First-principles data

Calculations on the cubic RuSi(110)/trigonal Nd₂O₂Se(011̄1) heterointerface with r²SCAN+rVV10 with HSE06 band edges (remark: 4f levels left out) yield a valence band lineup (RuSi measured from Nd₂O₂Se) of 1.64 eV and a conduction band lineup (RuSi measured from Nd₂O₂Se) of -0.648 eV.

Calculations on MgS2 (Pa-3) with r²SCAN yield a clamped-ion permittivity ε∞ computed with the r2SCAN functional of 5.14.

With r²SCAN+rVV10, we obtain for hexagonal BN(0001) on top of cubic Ge(111) a work of separation per unit area of 0.325 J/m², a minimum distance across the interface d_min of 3.18 Å and an interface dipole barrier of -0.558 eV.

With r²SCAN+rVV10 with HSE06 band edges, we obtain for the rhombohedral RbNdSe₂(0001)/rhombohedral Ga₂O₃(0001) heterointerface (remark: 4f levels left out) a valence band lineup (RbNdSe₂ measured from Ga₂O₃) of 2.82 eV and a conduction band lineup (RbNdSe₂ measured from Ga₂O₃) of 0.697 eV.

Calculations on P63/mmc V2AlC(0001) on P63/mmc BN(0001), fit 2 with r²SCAN+rVV10 with HSE06 band edges (remark: this method failed a lab check: a barrier's change between two metals on one substrate) yield an Ec − EF at the interface of 2.06 eV and an EF − Ev at the interface of 3.46 eV.

With r²SCAN+rVV10 with HSE06 band edges, we obtain for the orthorhombic CaTiO₃(010)/scheelite-type SrZnF₄(001) heterointerface a valence band lineup (CaTiO₃ measured from SrZnF₄) of 1.12 eV and a conduction band lineup (CaTiO₃ measured from SrZnF₄) of -2.61 eV.

With r²SCAN with HSE06 band edges, we obtain for VSi₂ on a BeTe(110) substrate (remark: this method failed a lab check: a barrier's change between two contacts on one III–V crystal; this method failed a lab check: a barrier's change between two nitrides or other such compounds on Si or Ge) an Ec − EF at the interface of 1.72 eV and an EF − Ev at the interface of 0.688 eV.

Calculations on trigonal CuScS₂(112̄0) on top of orthorhombic BaAu₂P₄(011) with r²SCAN+rVV10 yield a work of separation per unit area of 1.11 J/m², a minimum distance across the interface d_min of 2.23 Å and an interface dipole barrier of -0.107 eV.

With r²SCAN+rVV10 with HSE06 band edges, we obtain for the hexagonal BeO(101̄0)/tetragonal Ca₃BN₃(100) heterointerface a valence band lineup (BeO measured from Ca₃BN₃) of -5.22 eV and a conduction band lineup (BeO measured from Ca₃BN₃) of 3.09 eV.

With r²SCAN+rVV10, we obtain for 4H SiC(112̄0) on top of α-B₆O(011̄2) a work of separation per unit area of 4.11 J/m², a minimum distance across the interface d_min of 1.59 Å and an interface dipole barrier of 0.267 eV.

Calculations on the rhombohedral InGaZnO₄(112̄0)/cubic BeSe(110) heterointerface with r²SCAN+rVV10 with HSE06 band edges yield a valence band lineup (InGaZnO₄ measured from BeSe) of -2.48 eV and a conduction band lineup (InGaZnO₄ measured from BeSe) of -2.83 eV.

Calculations on Al0.4375Ga0.5625N/In0.25Al0.125Ga0.625N on GaN(0001) with HSE06 + spin-orbit coupling (remark: this method failed a lab check: barrier for holes) yield a valence band lineup (Al₀.₄₃₇₅Ga₀.₅₆₂₅N measured from In₀.₂₅Al₀.₁₂₅Ga₀.₆₂₅N) of -0.511 eV.

Calculations on rutile RuO₂(100) on top of cubic CaF₂(110) with r²SCAN+rVV10 (remark: this method failed a lab check: work of separation) yield a work of separation per unit area of 0.730 J/m².

With r²SCAN+rVV10, we obtain for F-43m GaAs(111)B on P21/m Zn3Mo2O9(001) a work of separation per unit area of 0.870 J/m², a minimum distance across the interface d_min of 1.86 Å and an interface dipole barrier of 1.19 eV.

Calculations on D03 Fe₃Ga (Fm3̄m) with r²SCAN yield a ΔEf of -0.06 eV per atom.

Calculations on TiSi₂ on an In₂AsP(001) substrate with r²SCAN yield an interfacial energy σ of 1.24 J/m².